Simulation summary

[band alignment (HSE06, as a correction to r2SCAN+rVV10)] zircon (ZrSiO4), (100) face: HSE06 minimum band offset relative to rutile TiO2 = 0.67 eV, HSE06 hole injection barrier from rutile TiO2 = 0.67 eV, HSE06 conduction band offset at the most stable surface relative to rutile TiO2 = 2.43 eV